Within RPA, on RPBE's structures, the (111) surface of NiCu3 (Pm-3m) is found to have a RPA adsorption energy of CO of -1.43 eV.

The (021) surface of Na$_{2}$W$_{2}$O$_{7}$ (disodium ditungstate) (Cmce) was studied in r2SCAN meta-GGA, where its E$_{surf}$ equals 0.59 J/m2.

perovskite GaYO$_{3}$ was studied in r2SCAN meta-GGA, where its B$_{0}$ equals 200 GPa.

InGeSe$_{3}$ (P$\bar{3}$1m) was studied in DD-RSH-CAM with spin-orbit coupling, where its calculated energy band gap equals 1.61 eV.

gallium germanide (GaGe$_{3}$) (I$\bar{4}$2d) (face: (0 0 1)) was studied in a learned potential, on slabs that it relaxed and DFT didn't, where its weighted surface energy ⟨γ⟩ from the Wulff construction (slabs optimised with an ML potential, not with DFT) equals 0.68 J/m2, its surface area share of the dominant form in the equilibrium morphology (slabs relaxed by ML potential, not DFT) equals 86 %, its equilibrium crystal shape (ECS) flatness (slabs relaxed by ML potential, not DFT) equals 1.01, its equilibrium morphology elongation (slabs optimised with an ML potential, not with DFT) equals 1, its Wulff shape sphericity (MLIP-relaxed slabs, no DFT relaxation) equals 0.89 and its area fraction of {001} facets in the Wulff shape (MLIP-relaxed slabs, no DFT relaxation) equals 5 %.

LiNi12IrO14 (R-3) was studied in r²SCAN+U, where its magnetic moment equals 0.00 μB per atom.

Within r²SCAN+U+rVV10, Cu2Si2O5 (Ccc2) is found to have an E$_{f}$ of -2.15 eV/atom.

Within r2SCAN meta-GGA, titanium tungsten oxide (Ti$_{2}$WO) (P4/nmm) is found to have a cell volume per atom of 13.0 Å³/atom.

The (11$\bar{2}$0) surface of copper ruthenium oxide (CuRuO$_{2}$) (R$\bar{3}$m) was studied in DFT-LDA, where its E$_{surf}$ equals 1.50 J/m2.

The (010) surface of AgPSe (Pnma) was studied in r2SCAN meta-GGA, where its WF equals 5.18 eV.

TiCaTeO$_{6}$ (P312) was studied in TASK, where its calculated smallest vertical gap minus fundamental gap at the TASK level equals 0.30 eV.

The (01$\bar{1}$5) surface of nickel zinc silicide (Ni$_{2}$ZnSi$_{3}$) (R3m) (NM calculation) was studied in r2SCAN meta-GGA, where its E$_{surf}$ equals 1.53 J/m2.

Si on P's site in In4GaAl3P8 (P1) was studied in the study of a defect (r²SCAN+rVV10, against HSE06's band edges), where its defect formation energy at mid-gap under the most favorable growth conditions equals 1.01 eV.

Within HSE06 hybrid DFT, Te$_{3}$S$_{2}$O$_{15}$ (P$\bar{1}$) is found to have a calculated direct band gap of 2.04 eV.

Bi5Ru2O12 (C2/m) was studied in HSE06 hybrid DFT, where its calculated direct band gap equals 1.61 eV and its calculated energy gap including spin-orbit interaction equals 1.49 eV.

The (01$\bar{1}$2) surface of SiO$_{2}$ (silicon(IV) oxide) (R$\bar{3}$c) was studied in r2SCAN meta-GGA, where its E$_{vac}$ − E$_{VBM}$ equals 7.38 eV. Experiment gives SiO2 (amorphous) an ionisation energy of 9.4 eV.